Task: estimate the rigid-ion Morse (force field) result for Sr2ZnO3 [Pnma] (+2% biaxial strain in the (100) plane, other dimensions held).
Answer: energy relative to the unstrained cell 6.644 meV/atom and mean in-plane stress, positive in tension 3.433 GPa